Calculated properties

At the PET-MAD, by classical dynamics at 300 K level, LiN (Pnma, #62) (temperature: 800) shows a linear thermal expansion coefficient at 300 K from molecular dynamics with a universal interatomic potential of 29.5 ppm/K.